Simulation summary

Task: estimate the PBEsol result for MnCo (11-20) (P-6m2, #187) (4.9 Å thick film) (remark: doubtful).
Answer: mean NN distance 2.291 Å, slab thickness between the outermost nuclei 3.435 Å and minimum nearest-neighbour distance 2.273 Å

Q: What does PBEsol give for tetragonal ZrO2 (100) (8.9 Å thick film)?
A: The mean NN distance is 2.047 Å, the slab thickness between the outermost nuclei is 7.287 Å and the minimum nearest-neighbour distance is 2.005 Å.

Q: What does PBE+D3(BJ) give for a two-dimensional (2D) nanosheet of Mo3ReS8 (Cm, #8) (N = 2 layers)?
A: The mean NN distance is 2.393 Å, the geometric thickness (center to center of the outermost atoms) is 9.256 Å and the average interlayer spacing is 6.024 Å.

Q: What does PBE give for Ti2CN (11-20) (R-3m, #166) (4.5 Å thick film)?
A: The mean NN distance is 2.089 Å, the slab thickness between the outermost nuclei is 3.161 Å and the minimum nearest-neighbour distance is 2.047 Å.